Simulation summary

A Ni_Si center in 3C-carborundum (3C polytype, charge -1, spin 3/2, about Td symmetry, nucleus: Ni with 4 C at 1.98 Å, part of the defect and with the most spin) was studied in PBEsol on HSE06 geometries (remark: not checked against measurements), where its nuclear quadrupole coupling constant e²qQ/h of ⁶¹Ni equals 0.00 MHz.